DFT results

bare θ-TaN(0001), Ta-terminated, etch step O2(g) → 2 O (each on 3 Ta) (O2 breaking its O-O bond), A = 0.89 nm² per surface cell; r²SCAN+rVV10 (remark: not checked against measurements; its electronic state is in doubt; the surface is metastable, as it has a lower form); reaction energy referenced to the separated reactants: -11.58 eV
bond-breaking step HCHO* → HCO* + H* on chlorine-precovered rhodium (111), 6.0 Cl nm⁻², lateral cell area: 1.01 nm²; r²SCAN+rVV10//rev-vdW-DF2 (remark: not checked against measurements; the slab's lower magnetic state isn't used); ΔE_rxn (species adsorbed separately): -0.64 eV